Computed values

r2SCAN gives neutral Va<sub>Co</sub> in inverse Heusler Fe<sub>2</sub>CoGe (Co-rich) a unrelaxed formation energy of 1.12 eV and a change of net moment of -1.1 μB.
HSE06 predicts that a (10-13)-oriented Ge1 In1 S3 surface (P-31m) (S termination above S, Ge (out of GeS), S (out of GeS), In, S and S, from the bulk band edges) has an ionization potential of 6.61 eV.
r2SCAN+rVV10 with HSE06 band edges predicts that F<sub>Te</sub> in Ag1 Ca1 Sb1 Te3 (P2<sub>1</sub>/m) (site 2e at 0.58 0.25 0.34, in the growth that favours it most) has a formation energy with Fermi level at valence band top (charge +1) of 1.05 eV, a formation energy with Fermi level at valence band top (charge 0) of 1.82 eV, a formation energy with Fermi level at valence band top (charge -1) of 2.18 eV, a formation energy with Fermi level at valence band top (charge -2) of 3.36 eV and a formation energy with Fermi level at valence band top (charge -3) of 3.39 eV.
HSE06 gives F<sub>Se</sub> in ordered W<sub>0.5</sub>Mo<sub>0.5</sub>Se<sub>2</sub> (Cmm2) (site 4e at 0 0.12 0.33) a transition level above valence band (+1/0) of 0.72 eV and a transition level below conduction band (+1/0) of 0.78 eV.
r2SCAN predicts that a (11-20)-oriented Ba2 Mg17 surface (R-3m) (2 Mg termination above Mg and, on the other side, Ba<sub>2</sub>Mg<sub>5</sub> termination above 2 Mg) has a mean surface energy of 0.72 J/m² and a mean tensile surface stress averaged over directions of 0.2 N/m.
r2SCAN with HSE06 band edges predicts that Va<sub>O</sub> in Cd2 Na14 O9 (P-3) (site 1a at 0 0 0) (remark: further charges may be stable) has a transition level above valence band (+2/+1) of 1.50 eV, a transition level below conduction band (+2/+1) of 1.39 eV, a transition level above valence band (+1/0) of 2.50 eV and a transition level below conduction band (+1/0) of 0.38 eV.
r2SCAN with HSE06 band edges gives Zr on Tb's site in Tb3Cu3Sb4 (I-43d) (remark: further charges may be stable; 4f levels left out) a transition level above valence band (+1/0) of 0.57 eV and a transition level below conduction band (+1/0) of 0.01 eV.
HSE06 predicts that the (Be<sub>Ga</sub>–Te<sub>Sb</sub>) defect complex in zinc blende gallium antimonide has a net spin moment (charge 0) of 0 μB.